DFT results

PBE gives WMn in Pm-3m a formation energy of 0.14 eV per atom.
r2SCAN predicts that MnCrCl4 in Fdd2 has a formation energy of -1.49 eV per atom.
r2SCAN gives PaF4 in P213 a formation energy of -4.02 eV per atom.
r2SCAN predicts that CrPt in P63/mmc has a formation energy of -0.25 eV per atom.
r²SCAN+rVV10 gives Li2SiTeO6 in C2221 a formation energy of -2.10 eV per atom.
r²SCAN+U gives Mn3OF5 in C2/m a formation energy of -2.75 eV per atom.
r²SCAN+U gives Sr5FeCr2O8 in Pmmm a formation energy of -2.62 eV per atom.
r2SCAN predicts that SrAg2O4 in I41/a has a formation energy of -1.11 eV per atom.
r²SCAN+D3 gives Ta3SI7 in P3m1 a formation energy of -0.65 eV per atom.
r2SCAN gives NaTl2 in P6/mmm a formation energy of -0.10 eV per atom.
r2SCAN predicts that MnSiN2 in P41212 has a formation energy of -1.00 eV per atom.
r2SCAN gives CdSO3 in P21/c a formation energy of -1.35 eV per atom.
PBE gives Cs2Hf4O9 in R-3m a formation energy of -2.96 eV per atom.
r²SCAN+rVV10 predicts that CuTeSeBr in P21/c has a formation energy of -0.26 eV per atom.
r²SCAN+rVV10 predicts that HfF3 in P63/mcm has a formation energy of -3.32 eV per atom.
r2SCAN predicts that Rb3CuF5 in Immm has a formation energy of -2.57 eV per atom.